| formula | space group | case | theory | ionisation energy [eV] |
|---|---|---|---|---|
| monoclinic ordered In0.5Al0.25Ga0.25P (0 1 0) | Cm, monoclinic | slab thickness = 8.1 Å | DFT-r2SCAN | 5.65 |